DFT results

Compound & System & Method & Remark & TS Mo···O distance (bond cleavage) [angstrom] & abs(ν_imag) at the TS, rigid slab [cm-1] & net QTAIM charge on the adsorbate in the transition state [e] & ZPE correction to Ea,fwd [eV] \\
\hline
dissociation of adsorbed MoO2Cl into adsorbed MoOCl and adsorbed O on the Si-terminated (110) surface of Mo3Si precovered with 8.9 O per nm² & simulation cell of 1.35 nm² in the surface plane & rev-vdW-DF2 & the layer has a lower arrangement that the search missed; the barrier may be far too high, as the path may not begin at the reactant's lowest pose; the surface itself rearranges; the layer rearranges into a higher form than its reference, and a lower one may exist & 2.57 & 191 & -2.03 & -0.02 \\